Computed values

With r2SCAN on r2SCAN+rVV10 geometries, we obtain for the adsorbed product of the step O-H* + Ni(acac)2 → O-Ni(acac)* + Hacac on (101) surface of α-cristobalite SiO2 with a single-silanol density of 4.9 nm⁻² (surface concentration Γ = 0.61 nm⁻²) (remark: the product may have lower forms) a change in vacuum level on adsorption (after minus before) of -0.65 eV.
Calculations on reacted XeF2 (split into Xe (with no bond to the surface) and 2 × F (on Hf)) on amine-functionalized monoclinic HfO2(001) bearing 3.8 bridging NH2 and 3.8 bridging OH groups per square nanometer (surface concentration Γ = 0.95 nm⁻²) with r2SCAN on r2SCAN+rVV10 geometries (remark: the surface is metastable, as it has a lower form; other products may be lower) yield a change in vacuum level on adsorption (after minus before) of 0.43 eV.
Calculations on intact adsorbed EtOH on OH-terminated α-Al2O3(0001) with terminal and bridging OH densities of 5.1 and 5.1 nm⁻², respectively (surface concentration Γ = 0.73 nm⁻²) with r2SCAN on r2SCAN+rVV10 geometries (remark: a bond of the surface opens) yield a change in vacuum level on adsorption (after minus before) of -1.09 eV.
With r2SCAN on r2SCAN+rVV10 geometries, we obtain for intact adsorbed Zr(NEtMe)4 on β-Si3N4(0001) (6.0 NH2/nm², 6.0 NH/nm²) (surface concentration Γ = 0.67 nm⁻²) a change in vacuum level on adsorption (after minus before) of -0.08 eV.